{"formula": "Mg₂OSe", "sg": "Pmmn, No. 59", "case": "nitrogen at the selenium position", "xc": "r2SCAN with HSE06 band edges", "remark": "further charges may be stable", "photoluminescence linewidth at 300 K for recombination of a conduction-band electron with the defect in charge state 0 [eV]": 0.57}
{"formula": "Fe1.5In0.5O3", "sg": "R-3c", "case": "random alloy", "xc": "r2SCAN+U", "mixing enthalpy [meV per atom]": 33.8, "interaction parameter Ω [eV per shared site]": 0.450, "volumetric mass density [g/cm^3]": 5.82, "relative volume deviation from Vegard's law [%]": 0.4}